compound; symmetry; system; functional; remark; result
hydroxylated m-ZrO₂(-111) slab with 4.5 bridge-bonded OH per nm² of surface; -; intact adsorbed acetic acid, areal coverage of 0.75 per square nanometer; r²SCAN on r²SCAN+rVV10 geometries; "at best metastable, as a reacted form is lower; a bond of the surface opens"; ΔVL on adsorption with respect to the adsorbate-free substrate -0.14 eV
an O vacancy in amorphous InGaZnO4 of low density (5.24 g/cm³); -; 168-atom sample no. 2; DD-PBE0; "a learned potential made the glass; not checked against measurements"; (+2/0) charge transition level below the conduction band minimum, between the most stable site of each charge state 0.58 eV
diamond cubic Si; -; Au_Si–Hᵢ, charge 0, spin 1, about Cs symmetry, nucleus: Si with 4 Si at 2.35 to 2.36 Å, 3.77 Å from the atom with the most spin, mean of 2 alike; r²SCAN on HSE06 geometries; the ground state is unsure; spin density integrated over the atom's Voronoi cell 0.038 electrons
single gas-phase pair of neutral Ca and Co atoms; -; lowest electronic state found, relative to the separated-atom limit; scalar-relativistic MP2; not checked against measurements; "V(r = 0.2 Å) 10133.4 eV; V(r = 0.25 Å) 6271.0 eV; V(r = 0.3 Å) 4025.0 eV; V(r = 0.35 Å) 2696.2 eV; V(r = 0.4 Å) 1887.3 eV; V(r = 0.45 Å) 1374.6 eV"
polar orthorhombic (Pca21) Hf0.5Zr0.5O2 with Sc on 12.5% of the cation sites and Nb on 12.5% of the cation sites; -; stress-free, one quasi-random Hf12Zr12Sc4Nb4O64 cell, uniform polarization reversal through the tetragonal structure; r²SCAN+rVV10; -; "transition-state cell volume normalized per cation site 33.27 Å3; calculated band-gap energy (at the transition state) 3.67 eV"
amorphous Al₂O₃ film surface with an areal OH density of 7.2/nm²; -; "reaction [C11H19O2]* + Mo(CO)6 → [C11H19O2]Mo(CO)5* + CO at a full inhibitor layer of 2,2,6,6-tetramethyl-3,5-heptanedione (enol) (bound by Hthd + OH* → C11H19O2* + H2O; 1.8 per nm²), 1.11 nm² supercell"; r²SCAN+rVV10; "not checked against measurements; one patch of a glass that a learned potential made; the slab has a lower form"; "E_TS − E(separated reactants) 1.53 eV; barrier height measured from the adsorbed state 1.93 eV; reaction energy to the adsorbed products, relative to the separated reactants 0.95 eV; reaction energy between isolated reactants and isolated products 1.13 eV"
methylated amorphous SiO₂ with 2.8 Si-CH₃/nm² and 1.4 OH/nm² (model of SiOCH); -; reaction O-H* + hexyne → O-(hexyne·H)* (hexyne = 3-hexyne), 1.45 nm² supercell; r²SCAN+rVV10; "one patch of a glass that a learned potential made; the slab may have a lower form"; "final-state (FS) bond length of the new H–C bond 1.09 Å; final-state (FS) bond length of the new C–O bond 1.39 Å"
copper interstitial in amorphous HfSiO₄; -; average of the lowest-energy sites of the cells; HSE06 on r²SCAN geometries; "not checked against measurements; a learned potential made the glass"; (2+/1+) level relative to the valence band maximum 2.04 eV
Ge dangling bond (backed by three Ge) with added OH near the interface of Al2O3 on Ge(001); -; at a depth of 0.5 Å in Ge, measured from interface 2 between its lower (001) face and Al₂O₃; DFT (r2SCAN); "one site in one model; the site was built around H, so may be tight; a lower structure may be missing; not checked against measurements"; "passivation reaction energy (negative if exothermic) exchanging atoms with O2 molecules and H2 molecules (Fermi level at mid-gap of Ge) -2.98 eV; H₂O passivation energy E_pass with 1/2 H₂ evolved (E_F = E_v + E_g/2 of Ge, exothermic if negative) -0.50 eV"
reaction of adsorbed cyclo[CCCH₂CH₂CHCHCH₂CH] with adsorbed O to adsorbed cyclo[CCCH₂CH₂CCHCH₂CH] and OH on Ru(0001); -; -; harmonic transition-state theory on r²SCAN+rVV10//rev-vdW-DF2; the same calculation in rev-vdW-DF2 missed its lab check on barriers; "log10 of the forward rate constant in site⁻¹ s⁻¹ at 200 °C and unit coverages -1.8; log10 of the forward rate constant in site⁻¹ s⁻¹ at 300 °C and unit coverages 0.8; log10 of the forward rate constant in site⁻¹ s⁻¹ at 400 °C and unit coverages 2.7; 300 °C reverse rate constant per site at unit coverages, log10(k/s⁻¹) 5.6"
amorphous 1:3:2 indium-gallium-zinc oxide; -; "O atom (bonded to 1 In, 1 Ga and 1 Zn; 2.84 Å from the defect) at interstitial H (charge +1; as a hydroxyl; nearest metals Zn at 2.4 Å, Zn at 2.5 Å, In at 2.6 Å, Zn at 2.7 Å and Zn at 3.0 Å)"; HSE06 on r²SCAN geometries; "such values missed their lab check; a learned potential made the glass; the sign means little, as η is near 1"; NQCC C_Q for ¹⁷O 4.90 MHz
a free-standing (101) film of 3 cation layers cut from non-polar orthorhombic (Pbcn) HfO2; -; indexed on a 4.9 × 5.7 × 5.2 Å cell, bare; r²SCAN+rVV10; "not checked against measurements; the film left that phase as it relaxed, and what it became depends on the search"; "average Bader charge on the cations of cation plane 1, counting inwards from the surface (mean of the two sides) 2.59 e; average Bader charge on the cations of cation plane 2, counting inwards from the surface (mean of the two sides) 2.62 e"
cubic Ge; Fd-3m; Lomer edge dislocation, Burgers vector 1/2⟨110⟩, line along ⟨110⟩, glide plane (001), core structure: 5/7 ring, dipole array with cores 20 Å apart; dielectric-dependent r²SCAN hybrid on r²SCAN geometries; "not checked against measurements; the cell has little or no gap, so it may not be converged; an electronic state is unsure; the crystal between the cell's cores is strongly sheared"; total dislocation energy per unit length, core plus elastic 1.001 eV/Å
Si-substituted Pbca ZrO₂ (antipolar orthorhombic), Si/(all cations) = 6.25%; -; epitaxial constraint: polar phase (001), biaxial strain -3%, orientation of lowest energy for this phase, 1 SQS, Zr₃₀Si₂O₆₄; HSE06 on r²SCAN+rVV10 geometries; not checked against measurements; ΔE vs. polar Pca21 film -10.4 meV per formula unit
the reaction MoO2Br2* + Al* → MoO2Br* + AlBr* on Mo(321); -; -; RPBE//rev-vdW-DF2; the barrier may be too low, as DFT didn't follow the whole path; energy barrier measured from the isolated adsorbed reactants 0.58 eV
SiH₂I–MoSi₂(110) adsorption system (tetragonal substrate, molybdenum/silicon surface termination); -; -; optB88-vdW//rev-vdW-DF2; "the same calculation in rev-vdW-DF2 missed its lab check; some starts fell apart, so it may be short-lived"; formation energy referenced to gas-phase SiH₄, HI and H₂ -2.39 eV
hydroxylated bixbyite In2O3(111), with 3.4 bridging OH per nm²; -; "surface O atom (bonded to H and 2 In; level with the surface's top heavy atom; one of 3 alike)"; r²SCAN on r²SCAN+rVV10 geometries; -; "Bader charge on O in the ground state -1.31 e; Bader charge on O in the core-hole state, including the charge of the hole -0.82 e"
CuAu-type In₀.₅Ga₀.₅As; -; Nb_Ga defect, spin magnetic moments of 1 and 2 μB in charge states +1 and 0, respectively; hybrid DFT (HSE06); -; "configuration coordinate displacement ΔQ for the +1/0 transition 1.43 amu^½ Å; ΔR_max between charge states +1 and 0 0.05 Å"
the gas-phase dissociative ionization e⁻ + WCl5(NCO) → WCl4(NCO)⁺ + Cl + 2 e⁻; -; -; B2GP-PLYP-D3(BJ)//ωB97X-D3(BJ); not checked against measurements; thermodynamic threshold (T = 0 K) 10.54 eV
freestanding (10-10)-oriented film of wurtzite GaN (P63mc, 6 cation layers thick); -; 2×1 slab, coverage of 2 HCl per 33 Å² on each face; r²SCAN on r²SCAN+rVV10 geometries; "not checked against measurements; sensitive to the arrangement of H"; unsigned vacuum potential jump ΔV_vac between opposite faces 0.00 eV
FSG (SiOF) with 7 at.% F (modeled as Si₃₆F₈O₆₈); -; reaction Si-O + HCl → Si-Cl + H-O of one molecule with one Si-O bond, pre-reaction complex at a representative 1.62 Å Si–O bond, attacked Si coordinated by 4 O, leaving O by 2 Si at 142° to that bond; r²SCAN+rVV10; the glass is a bond-switching model; "net atomic charge on the attacked Si (Bader) 3.28 e; net Bader charge on the departing O -1.63 e; Bader charge of the chlorine from the molecule -0.34 e; Bader charge of the transferred hydrogen 0.36 e"
H-loss channel forming SnCl⁻ in DEA to gaseous SnHCl; -; -; CCSD(T)//ωB97X-D3(BJ); not checked against measurements; thermodynamic threshold (T = 0 K) 1.15 eV
wurtzite AlN; -; Hᵢ defect, charge 0, spin 1/2, about C3v symmetry, nucleus: H with 3 Al at 1.97 Å and 3 N at 2.10 to 2.11 Å, part of the defect and with the most spin; PBEsol on HSE06 geometries; this charge is never the stable one; "¹H Fermi contact coupling 1005 MHz; ¹H dipolar hyperfine coupling T (A∥ = a_iso + 2T) -0.12 MHz; spin density integrated over the atom's Voronoi cell 0.487 electrons"
Sc-doped polar orthorhombic ZrO₂ (Pca2₁) with Sc on 6.25% of cation sites and charge-compensating vacancies on 1.56% of O sites; -; (001) film with ε_xx = ε_yy = -2% in the film plane, one Zr₃₀Sc₂O₆₃ SQS supercell, all polar units switched together via the tetragonal phase; DFT (r2SCAN); "the same calculation in r2SCAN+rVV10 missed its lab check; real films switch at far lower fields"; "theoretical intrinsic coercivity from the steepest slope of the polarization-reversal path, forward 8.4 MV/cm; homogeneous-switching coercive field from the path's steepest slope, backward 8.0 MV/cm"
Ho-doped polar orthorhombic Hf₀.₅Zr₀.₅O₂ (Pca2₁) with Ho on 6.25% of cation sites and charge-compensating vacancies on 1.56% of O sites; -; 0 GPa, Hf₁₅Zr₁₅Ho₂O₆₃ quasirandom supercell, single configuration; DFT (LDA); not checked against measurements; "polycrystalline bulk modulus in the Hill approximation 225 GPa; shear modulus G (VRH) 105 GPa"
amorphous HfO2 and amorphous SiO2 between TiN(001) electrodes with 1.7 more O per nm²; -; "N atom (bonded to 5 Ti at 2.06 to 2.15 Å; 2.4 Å from the defect's centre; in the electrode's outer plane against the amorphous HfO2) at Al on Hf's site (2.4 Å into the amorphous HfO2 from the electrode's outer plane) in a stack"; PBEsol ΔSCF on r²SCAN geometries; "atoms' shifts narrowly missed their lab check; one small model of the interface; includes a wider rearrangement of the stack"; "N 1s XPS peak position in binding energy (E_F = 0, calibrated to one measured peak) 396.97 eV; N 1s core-level shift (CLS) referenced to the mean binding energy within the electrode in the absence of the defect -0.43 eV; initial-state N 1s CLS vs. the mean electrode-interior line without the defect -0.41 eV; final-state contribution to the N 1s core-level shift relative to the mean line inside the electrode without the defect -0.02 eV"
gas-phase reaction SiH3(nPr) → SiH4 + propene; -; -; PBE0-D3(BJ); -; "imaginary frequency of the transition state (absolute value) 954 cm⁻¹; R_TS(C-H) for bond breaking 1.700 Å; R_TS(Si-C) for bond breaking 2.125 Å; TS Si-H bond distance (bond being made) 1.586 Å"
dissociative ionization of gaseous SF₅Br into SF₄Br + F⁺ + 2 e⁻ by electron impact; -; -; r²SCAN-D4//ωB97X-D3(BJ); "not checked against measurements; a species has a lower, rearranged form"; thermodynamic threshold (T = 0 K) 21.62 eV
the reaction Rh(Me-amd)(CO)2(g) + 5/4 O2(g) → Rh(s) + 2 HCN(g) + 3 CO(g) + CH4(g) + 3/2 H2O(g); -; Me-amd: N,N'-dimethylacetamidinate; r²SCAN+rVV10//rev-vdW-DF2; this method missed its lab check, putting depositions too far uphill; "reaction energy (electronic) -0.21 eV; ΔG_rxn (200 °C, each gas at 1 bar) -4.25 eV; ΔG_rxn (300 °C, each gas at 1 bar) -5.01 eV; ΔG_rxn (400 °C, each gas at 1 bar) -5.76 eV"
bare Co(0001); -; "surface Co atom (bonded to 9 Co, and to C of the adsorbate; level with the adsorbate-free surface's top heavy atom; one of 2 alike) beside reacted EtI (split into C2H5 (on Co) and I (on Co)), coverage 1.19 per nm²"; r²SCAN+rVV10; other products may be lower; "Co-Co bond length (min) 2.42 Å; max. Co-Co bond distance 2.50 Å; Co–C bond length to the adsorbate 2.17 Å"
W-doped β-Ga₂O₃ (C2/m, 8.33% of Ga sites substituted, 3.2×10²¹ cm⁻³); -; periodic array of neutral dopants, site beside 6 O, at the undoped r2SCAN lattice, site symmetry m; DFT (r2SCAN); not checked against measurements; "mean linear strain ε_lin if the fixed-cell constraint were released 0.860 %; lattice strain along a if the cell were freed 0.823 %; lattice strain along b if the cell were freed 1.240 %; lattice strain normal to a and b if the cell were freed 0.516 %; linear lattice strain per unit dopant concentration 2.71 Å3; calculated change in E_g due only to the lattice strain from the dopants -0.199 eV"
amorphous Si3N4 with 4.3 NH2 and 4.3 NH per nm²; -; "tetrakis(dimethylamido)hafnium adsorbed on a full inhibitor layer of butanal (bound by butanal → C4H8O*; 0.9 per nm²), 1.16 nm² cell"; transition-state theory on HSE06-D3(BJ)//r²SCAN+rVV10; "not checked against measurements; one patch of a glass that a learned potential made; the slab has a lower form; with estimated vibrations"; base-10 logarithm of the rate constant for desorption of the intact molecule in s⁻¹ at 150 °C 10.7